InTe₂Se (P2₁/m) was studied in r²SCAN+rVV10, where its bulk modulus K equals 36 GPa. AuAg₂PdMg₄ (R3̄m) was studied in r2SCAN, where its bulk modulus K equals 84 GPa. Within r2SCAN, MoO₃ (Cmcm) is found to have a bulk modulus K of 103 GPa. AlFeCoO₄ (P4₁) was studied in r²SCAN+U, where its bulk modulus K equals 206 GPa. SnZnCuZr (Pmmm) was studied in r2SCAN, where its bulk modulus K equals 112 GPa. Within r2SCAN, TiYGe (P4/nmm) is found to have a bulk modulus K of 92 GPa. Within r2SCAN, Co2ZnSi (Fm-3m) is found to have a bulk modulus K of 214 GPa. V₃Ta₃Sb₂ (R32) was studied in r2SCAN, where its bulk modulus K equals 190 GPa. Within r2SCAN, Sc₄COS₂ (P2/m) is found to have a bulk modulus K of 133 GPa. Within r2SCAN, NbAcO₄ (I4₁/a) is found to have a bulk modulus K of 110 GPa. Within r2SCAN, ordered Ba₂.₅Ca₀.₅Au₂ (C2/m) is found to have a bulk modulus K of 20 GPa. Nb₂TaAs (I4̄) was studied in r2SCAN, where its bulk modulus K equals 203 GPa.